Calculated properties

formula	symmetry	method	bulk elastic modulus [GPa]
Na2InGaSe4 (sodium indium gallium selenide)	I-4, no. 82	PET-OMat-S (machine-learned potential)	27